DFT results

Calculations on an Al dopant on a Ti site in ScTiSbO6 [P-31c] with HSE06 (remark: further charges may be stable) yield a (0/−) acceptor level above the valence band of 0.85 eV and a (0/−) acceptor level below the conduction band of 3.59 eV.

Calculations on a Br dopant on a Se site in Y2MgSe4 [Fd-3m] with HSE06 yield a (+/0) donor level above the valence band of 2.13 eV and a (+/0) donor level below the conduction band of 0.04 eV.

With HSE06, we obtain for N on Se's site in rock-salt CaSe [Fm-3m] a (0/−) acceptor level above the valence band of 0.95 eV and a (0/−) acceptor level below the conduction band of 2.02 eV.

Calculations on a pair made of a C dopant on a Ga site and a Zn dopant on a Ga site in wurtzite gallium(III) nitride [P63mc] with HSE06 yield a (+/0) donor level above the valence band of 0.99 eV and a (+/0) donor level below the conduction band of 2.21 eV.

With r2SCAN with HSE06 band edges, we obtain for a Th antisite on the Ca site in ekanite (Ca2ThSi8O20) (remark: further charges may be stable) a (2+/+) double donor level above the valence band of 5.37 eV, a (2+/+) double donor level below the conduction band of 1.42 eV, a (+/0) donor level above the valence band of 6.36 eV and a (+/0) donor level below the conduction band of 0.43 eV.

Calculations on a S-site vacancy in Bi3In4S10 [P-1] (crystallographic site 2i, (x, y, z) = (0.37, 0.52, 0.9)) with HSE06 (remark: further charges may be stable) yield a (4+/0) transition level above the valence band of 0.73 eV, a (4+/0) transition level below the conduction band of 0.85 eV, a (0/2−) transition level above the valence band of 0.98 eV and a (0/2−) transition level below the conduction band of 0.60 eV.

With r2SCAN+rVV10 with HSE06 band edges, we obtain for a F dopant on a Te site in Bi3SbTe6 [R-3m] (3a (0, 0, 0)) a (+/−) transition level above the valence band of 0.56 eV and a (+/−) transition level below the conduction band of 0.15 eV.

Calculations on a C antisite on the Al site in Al3BC3 [P63cm] (Wyck. 4b, frac. coords. 1/3 2/3 0.03) with r2SCAN with HSE06 band edges yield a (+/0) donor level above the valence band of 1.70 eV and a (+/0) donor level below the conduction band of 0.87 eV.

Calculations on Be on Mo's site in 2H-MoS2 [P63/mmc] with HSE06 (remark: further charges may be stable) yield a (0/−) acceptor level above the valence band of 0.40 eV and a (0/−) acceptor level below the conduction band of 1.06 eV.

Calculations on Ga vacancy in Ag2CdZn3Ga2S8 [P1] (site 1a at 0.49 0.34 1.0) with HSE06 yield a (3+/2+) triple donor level above the valence band of 0.06 eV, a (3+/2+) triple donor level below the conduction band of 2.60 eV, a (2+/+) double donor level above the valence band of 0.27 eV, a (2+/+) double donor level below the conduction band of 2.39 eV, a (+/−) transition level above the valence band of 1.07 eV and a (+/−) transition level below the conduction band of 1.60 eV.

Calculations on a Si dopant on a B site in Ba2BN2F [Pnma] with HSE06 yield a (+/0) donor level above the valence band of 1.21 eV, a (+/0) donor level below the conduction band of 2.48 eV, a (0/−) acceptor level above the valence band of 1.93 eV, a (0/−) acceptor level below the conduction band of 1.76 eV, a (−/2−) double acceptor level above the valence band of 3.60 eV and a (−/2−) double acceptor level below the conduction band of 0.10 eV.

Calculations on a S-site vacancy in delta-germanium(IV) sulfide (Wyckoff 16d, x = 0, y = 0.25, z = 0.01) with r2SCAN+rVV10 with HSE06 band edges (remark: further charges may be stable) yield a (2+/0) transition level above the valence band of 0.77 eV, a (2+/0) transition level below the conduction band of 2.59 eV, a (0/−) acceptor level above the valence band of 2.43 eV, a (0/−) acceptor level below the conduction band of 0.92 eV, a (−/2−) double acceptor level above the valence band of 3.04 eV and a (−/2−) double acceptor level below the conduction band of 0.32 eV.

With HSE06, we obtain for a H-site vacancy in C10H18N2O8Zn [P21/c] (atomic position 4e: 0.53, 0.16, 0.41) a (+/0) donor level above the valence band of 0.83 eV, a (+/0) donor level below the conduction band of 3.77 eV, a (0/−) acceptor level above the valence band of 3.96 eV and a (0/−) acceptor level below the conduction band of 0.64 eV.

Calculations on interstitial H in inverse spinel Mg2SnO4 [Imma] with HSE06 (remark: further charges may be stable) yield a (+/0) donor level above the valence band of 4.41 eV and a (+/0) donor level below the conduction band of 0.07 eV.

Calculations on a Li interstitial in vysotskite (palladium(II) sulfide) [P42/m] with r2SCAN with HSE06 band edges yield a (+/0) donor level above the valence band of 0.83 eV and a (+/0) donor level below the conduction band of 0.02 eV.

Calculations on a Zn-site vacancy in SrZnPF [P4/nmm] with r2SCAN with HSE06 band edges (remark: further charges may be stable) yield a (2+/0) transition level above the valence band of 0.01 eV, a (2+/0) transition level below the conduction band of 1.70 eV, a (0/2−) transition level above the valence band of 0.26 eV and a (0/2−) transition level below the conduction band of 1.45 eV.